[PET-OMat-S (machine-learned potential)] Y2Sc3InAs6 (Cm, monoclinic): VRH shear modulus G = 39.07 GPa, polycrystalline Young's modulus (Hill) = 99.68 GPa
[PET-OMAD-S (machine-learned potential)] NaMgBi (P4/nmm, tetragonal): VRH shear modulus G = 13.70 GPa, polycrystalline Young's modulus (Hill) = 34.54 GPa, C11 = 54.83 GPa, C12 = 9.16 GPa, C13 = 11.51 GPa, C33 = 43.45 GPa
[PBEsol+D3(BJ)] CuInC2O6 (R-3, rhombohedral), (0001) plane strained biaxially by +0.75%: cell volume per atom = 10 Å³ per atom
[SevenNet-0 (machine-learned potential)] CoAl4 (R-3m, rhombohedral): C44 = 15.13 GPa, Poisson's ratio νH in the Hill approximation = 0.397, longitudinal wave velocity of the polycrystalline aggregate = 5.911 km s⁻¹, transverse elastic wave velocity in the polycrystal = 2.446 km s⁻¹, θD from the mean sound velocity = 334.4 K
[DFT-PBE] TlGaTe2, atomically thin sheet (remark: doubtful): ionisation energy = 4.7 eV
[DFT-PBEsol] PtTe (Fm-3m, cubic): D_calc = 12.86 g/cm³, ⟨dNN⟩ = 2.752 Å, unit cell dimension a = 5.504 Å, smallest separation between any platinum atom and another atom = 2.752 Å
[DFT (LDA)] WNi (P4/mmm, tetragonal) (remark: without LO-TO splitting): top zone-centre optical mode = 230 1/cm
[DFT-PBE] HfSn3O8 (P2/m, monoclinic): direction-averaged hole mass mh (harmonic mean) = 1.640 m_e